Computed values

[MACE-MPA-0 (machine-learned potential)] V2Nb2CN in P3m1: wavenumber of the lowest-lying optical phonon at the Brillouin zone centre (negative if imaginary) = 68.96 cm-1
[HISS] YSc2ZnN in P4/mmm: wavenumber of the lowest-lying optical phonon at the Brillouin zone centre (negative if imaginary) = 104.0 cm-1
[PBEsol] Cd2GeTe4 in I-42m: wavenumber of the lowest-lying optical phonon at the Brillouin zone centre (negative if imaginary) = 43.32 cm-1
[HSE06+D3] C4Cl3CoO4Pb in R3, on the lattice of C4Cl3CoO4Sn: wavenumber of the lowest-lying optical phonon at the Brillouin zone centre (negative if imaginary) = 40.62 cm-1
[PET-OMat-S (machine-learned potential)] AgCo2Sn4 in R-3m: wavenumber of the lowest-lying optical phonon at the Brillouin zone centre (negative if imaginary) = 65.27 cm-1
[PET-OMat-S+D3(BJ) (machine-learned potential)] Rb2CaMgBi2 in P-4m2: wavenumber of the lowest-lying optical phonon at the Brillouin zone centre (negative if imaginary) = 50.52 cm-1
[PET-OMat-S (machine-learned potential)] TiNi2Si3 in I4/mmm: wavenumber of the lowest-lying optical phonon at the Brillouin zone centre (negative if imaginary) = 94.35 cm-1
[SevenNet-0+D3(BJ) (machine-learned potential)] C6H6N2O4Se in Cc: wavenumber of the lowest-lying optical phonon at the Brillouin zone centre (negative if imaginary) = 29.14 cm-1